crystal, system, functional, force pulling the O atom back toward the surface at 5.55 fs [eV/Å], force pulling the O atom back toward the surface at 11.51 fs [eV/Å], force pulling the O atom back toward the surface at 17.35 fs [eV/Å], force pulling the O atom back toward the surface at 26.32 fs [eV/Å], force pulling the O atom back toward the surface at 37.54 fs [eV/Å], force pulling the O atom back toward the surface at 50.85 fs [eV/Å]
initially clean Ge(100)-p(2×2) (asymmetric dimers) with 3.1 O/nm² added, "recoil ejection of O from the surface, O atom 0.13 Å below the topmost atom, with 2 O-Ge bonds to the surface, 7.963 eV recoil along the outward surface normal, 1.28 nm² cell, 0 K, single trajectory", r2SCAN molecular dynamics, 2.06, 4.17, 4.44, 2.19, 1.18, 0.80